Calculated properties

We ran SevenNet-l3i5 (machine-learned potential) on Ga2Pt2Rh [P-3m1, no. 164] and found that its lowest zone-center optical phonon frequency (negative if imaginary) is 72.06 1/cm.
When AsMg2P3Sn2 [C2, no. 5] (ε_biax = +2.25% in the (001) plane) is calculated with PET-MAD-S 1.6 (machine-learned potential), the lowest zone-center optical phonon frequency (negative if imaginary) is 84.60 1/cm.